LaScZn4 (F-43m), Y substituting for Sc, 1 in 4 / DFT-LDA / density of states within about 0.4 eV of the Fermi energy: 0.701 states/eV per atom
cesium molybdenum arsenide (Cs2Mo3As3) (P-6m2, No. 187) / DFT (PBEsol) / density of states within about 0.4 eV of the Fermi energy: 0.561 states/eV per atom
MoRu2Co intermetallic (Pmm2, No. 25) / DFT-LDA / density of states within about 0.4 eV of the Fermi energy: 0.926 states/eV per atom
MgZrGa6 intermetallic (P4/mmm, No. 123), neutral Vac_Mg defect, 32-atom cell / DFT-LDA / density of states within about 0.4 eV of the Fermi energy: 0.386 states/eV per atom
Ir3InAl2 intermetallic (P4/mmm, No. 123), neutral Ir_Al defect, 24-atom cell / DFT (PBEsol) / density of states within about 0.4 eV of the Fermi energy: 0.380 states/eV per atom
Ni4Cu3In3 intermetallic (P-3m1, No. 164), Au_Cu defect (6-fold site), 1 in 9 / SCAN / density of states within about 0.4 eV of the Fermi energy: 0.557 states/eV per atom
niobium sulfide (Nb3S4) (P63/m, No. 176) / HSE06 hybrid DFT / density of states within about 0.4 eV of the Fermi energy: 0.310 states/eV per atom
Ba4Cu3O6Se (Im-3m, No. 229) / r2SCAN meta-GGA / density of states within about 0.4 eV of the Fermi energy: 0.157 states/eV per atom
barium zirconium tantalum oxide (Ba4ZrTa3O12) (R-3m, No. 166) / DFT (PBEsol) / density of states within about 0.4 eV of the Fermi energy: 0.170 states/eV per atom / frequency of the highest optical mode at Γ in the computed cell: 771.5 cm⁻¹
CaPtPdAl2 intermetallic (P4/nmm, No. 129), neutral Ca_i defect, 30-atom cell / HSEsol / density of states within about 0.4 eV of the Fermi energy: 0.359 states/eV per atom
ZrPd2Si2 (I4/mmm) / HISS / density of states within about 0.4 eV of the Fermi energy: 0.362 states/eV per atom
Ba2Ga3Sn5 intermetallic (C222, No. 21), Al_Sn defect (site 1 of 4), 1 in 15 / r2SCAN meta-GGA / density of states within about 0.4 eV of the Fermi energy: 0.393 states/eV per atom